Compound  System  Method  Remark  min. d(Ru–O), adsorbate Ru to surface O [Å]
(2,4-dimethylpentadienyl)(ethylcyclopentadienyl)ruthenium adsorbed on bare RuO2(110)  coverage 0.85 per nm², intact  rev-vdW-DF2  partly dissociated, with a bond stretched by over 18%  2.11